Calculations on Ru2LaGeP (I4mm, no. 107) with TPSS yield a volume of 17.8 Å^3/atom.
Calculations on Zr2YMgC (P4/mmm, no. 123) with AM05 yield a ΔEf of -0.27 eV per atom.
Calculations on W5Ta (P-3m1, no. 164) with SevenNet-l3i5 (machine-learned potential) yield a ΔEf of -0.10 eV per atom.
Calculations on Cu2Pd (I4/mmm, no. 139) with DFT-r2SCAN yield a unit-cell edge length a of 2.944 angstrom, a c lattice constant of 8.748 angstrom, a ρ_calc of 10.23 g/cm3 and an average nearest-neighbor distance of 2.497 angstrom.
Calculations on CuYGe (P63mc, no. 186) (on the lattice of YAuGe) with DFT-HSE06 yield a density of electronic states g(E) within roughly 0.2 eV on either side of the Fermi level of 0.100 states/eV per atom.
Calculations on YHfAu4 (P4/mmm) with DFT-r2SCAN yield a density of electronic states g(E) within roughly 0.2 eV on either side of the Fermi level of 0.283 states/eV per atom, an isotropically averaged Drude plasma energy of 3.871 eV, a bare in-plane plasma frequency ωp,ab of 4.438 eV, a c-axis Drude plasma frequency of 2.358 eV, an orientationally averaged ρλ figure of merit of 22.29 10⁻¹⁶ Ω m² and a ρλ figure of merit for basal-plane transport of 17.03 10⁻¹⁶ Ω m².
Calculations on WNa2O2F4 (C2/m, no. 12) with r²SCAN+D3(BJ) yield a lowest zone-center optical phonon frequency (negative if imaginary) of -103.4 cm-1, a mean high-frequency relative permittivity of 2.347 and a long-wavelength index of refraction (isotropic average) of 1.532.
Calculations on SnCoLa2 (R3m, no. 160) with vdW-DF3-opt1 yield a density of electronic states g(E) within roughly 0.2 eV on either side of the Fermi level of 0.919 states/eV per atom and an average Fermi velocity of 2.412 10⁵ m/s.
With WC, we obtain for HgCd2S3 (P3m1, no. 156) a calculated band gap of 0.26 eV.
Calculations on Li2CuAsS4 (I-42m) with DFT-HSE06 yield a lowest zone-center optical phonon frequency (negative if imaginary) of 87.98 cm-1.
With DFT-r2SCAN, we obtain for Pd3W (I4/mmm, no. 139) (at 5 GPa) a density of electronic states g(E) within roughly 0.2 eV on either side of the Fermi level of 0.602 states/eV per atom and an average Fermi velocity of 4.251 10⁵ m/s.
With QSGW, we obtain for rutile SnO2 (P42/mnm, no. 136) (+2.4% uniaxial strain along [001]) a calculated band gap of 3.70 eV. Measurements on SnO2 (P42/mnm) find a band gap of 3.7 eV (n-type).
Calculations on Ag2CsCl3 (Immm, no. 71) with DFT-r2SCAN (remark: without LO-TO splitting) yield a highest Γ-point phonon frequency of 221 cm-1.
Calculations on RhPt2Sn (P4/mmm) (-1.2% uniaxial strain along [110]) with PET-OMat-S (machine-learned potential) (remark: without LO-TO splitting) yield a highest Γ-point phonon frequency of 190 cm-1.
Calculations on Al2GaB2N5 (Imm2, no. 44) (at 4 GPa) with DFT-r2SCAN yield a volume of 8.5 Å^3/atom.
With HISS, we obtain for CdHgSe2 (R3m) a volume of 28.6 Å^3/atom.